| crystal | space group | system | functional | remark | largest atomic spin magnetic moment [Bohr magnetons] |
|---|---|---|---|---|---|
| Cr4SnS8 | F-43m | (110) surface, 10.6 Å film | HSE12s | - | 3.089 |
| S₈TaV₂W | Pmm2, #25 | - | HSE06 | - | 1.505 |
| wolframite-type NiO₄W | - | Li_{Ni} center, substituted fraction x = 1/4 | PBEsol | not the ground state | 1.312 |
| HfTa3Mn8 | P3m1 | Co substituting for Mn (site 4 of 4), 12.5% Co | r2SCAN | - | 2.632 |